[LAK on r2SCAN geometries] amorphous In-Ga oxide (In:Ga = 1:5), O atom (bonded to 3 Ga; 2.57 Å from the defect) at interstitial H (charge -1; as H on metal; nearest metals Ga at 1.6 Å, In at 2.1 Å, Ga at 3.0 Å, Ga at 3.0 Å and Ga at 3.3 Å) (remark: such values missed their lab check; a learned potential made the glass; usually not the lowest form at this charge): oxygen-17 quadrupolar coupling C_Q = 4.01 MHz
[HSE06 on r2SCAN geometries] amorphous In-Ga-Zn-O (In:Ga:Zn = 1:4:1), O atom (bonded to 1 In, 1 Ga and 1 Zn; 2.82 Å from the defect) at interstitial H (charge -1; as H on metal; nearest metals Zn at 1.7 Å, In at 1.8 Å, Ga at 2.8 Å, Ga at 2.9 Å and Ga at 3.4 Å) (remark: such values missed their lab check; a learned potential made the glass; usually not the lowest form at this charge): oxygen-17 quadrupolar coupling C_Q = 3.77 MHz
[r2SCAN] amorphous Ga-Zn oxide (Ga:Zn = 1:2), O atom (bonded to 4 Zn; 3.66 Å from the defect) at an O vacancy holding two H (charge +2; as one H on metal and a hydroxyl; the missing O was bonded to 1 Ga and 3 Zn; nearest metals Zn at 1.7 Å, Zn at 2.0 Å, Zn at 2.9 Å, Ga at 3.0 Å and Zn at 3.1 Å) (remark: such values missed their lab check; a learned potential made the glass; includes a lasting rearrangement of the glass; the sign means little, as η is near 1): oxygen-17 quadrupolar coupling C_Q = -2.21 MHz, EFG tensor asymmetry = 0.96
[r2SCAN] non-crystalline In-Zn oxide of metal composition In:Zn = 1:2, O atom (bonded to 1 In and 3 Zn; 3.76 Å from the defect) at interstitial H (charge -1; as a hydroxyl; nearest metals Zn at 2.3 Å, In at 2.4 Å, Zn at 2.5 Å, Zn at 2.6 Å and In at 3.1 Å) (remark: such values missed their lab check; a learned potential made the glass; it may ionize in a larger cell; metals trap two of the electrons, and in HSE06 such forms are almost never as stable as charge +1; includes a lasting rearrangement of the glass): oxygen-17 quadrupolar coupling C_Q = -2.51 MHz, EFG tensor asymmetry = 0.58